Calculated properties

* Nb3Ru3Ge2Si [P31m]: r²SCAN partial DOS of Nb 4d states at EF per eV and Nb atom 0.94, partial DOS of Ru 4d states at EF per eV and Ru atom 0.72, partial DOS of Ge 4s states at EF per eV and Ge atom 0.010, partial DOS of Ge 4p states at EF per eV and Ge atom 0.089, partial DOS of Si 3p states at EF per eV and Si atom 0.16
* Y4GeSiS2 [I-4m2]: r²SCAN partial DOS of Y 4d states at EF per eV and Y atom 0.16, partial DOS of Ge 4s states at EF per eV and Ge atom 0.001, partial DOS of Ge 4p states at EF per eV and Ge atom 0.21, partial DOS of Si 3p states at EF per eV and Si atom 0.21, partial DOS of S 3p states at EF per eV and S atom 0.034
* Ba2InBiAs [P21/m]: r2SCAN+rVV10 partial DOS of As 4p states at EF per eV and As atom 0.24
* Sc6AsSe2S3 [C2/m]: r²SCAN partial DOS of Sc 3d states at EF per eV and Sc atom 0.76, partial DOS of As 4s states at EF per eV and As atom 0.003, partial DOS of As 4p states at EF per eV and As atom 0.077, partial DOS of Se 4p states at EF per eV and Se atom 0.068, partial DOS of S 3p states at EF per eV and S atom 0.038
* Sc20Si12C [P2/m]: r²SCAN partial DOS of Sc 3d states at EF per eV and Sc atom 0.75, partial DOS of Si 3p states at EF per eV and Si atom 0.084, partial DOS of C 2p states at EF per eV and C atom 0.10
* La7Ir3 [P63mc]: r²SCAN partial DOS of La 5d states at EF per eV and La atom 1.11, partial DOS of La 4f states at EF per eV and La atom 0.097, partial DOS of Ir 5d states at EF per eV and Ir atom 0.22
* pyrite-type PbO2 [Pa-3]: r²SCAN partial DOS of Pb 6s states at EF per eV and Pb atom 0.00, partial DOS of Pb 6p states at EF per eV and Pb atom 0.001, partial DOS of O 2p states at EF per eV and O atom 0.062
* Nd2Al3Ge4 [Cmce]: r²SCAN partial DOS of Nd 5d states at EF per eV and Nd atom 0.36, partial DOS of Al 3p states at EF per eV and Al atom 0.11, partial DOS of Ge 4s states at EF per eV and Ge atom 0.035, partial DOS of Ge 4p states at EF per eV and Ge atom 0.14